formula, space group, case, theory, remark, result
ordered MgSe0.125Te0.875, Fmm2, -, MACE-MPA-0 (machine-learned potential), without LO-TO splitting, top optical phonon 255 cm⁻¹
C6H4ClNO2, P-1, external pressure of 1.5 GPa, HSE06+D3, -, calculated band gap 4.39 eV
Ti5Nb4Al, P4/mmm, -, PBEsol+DMFT, -, largest lasting moment of a d shell in the paramagnet 0.316 μB; largest instantaneous moment of a d shell 1.794 μB; mass enhancement of the quasiparticles 1.195
Ag2TeI6, R-3, -, optB88-vdW, -, volume 37.4 Å³ per atom
MnFe5CoGe, P2/m, -, DFT (r2SCAN), -, spin polarisation near the Fermi level -25.78 %; largest spin moment on one atom 2.927 μB
half-Heusler YNiBi, -, +2% (001) biaxial strain, DFT (PBEsol), -, "energy relative to the unstrained cell 10.42 meV/atom; mean in-plane stress, positive in tension 3.768 GPa"
WOBrCl3, P1, -, hybrid DFT (HSE06), -, calculated band gap 2.33 eV
Nb3SeS, Cmcm, -, rev-vdW-DF2, -, calculated band gap 0.00 eV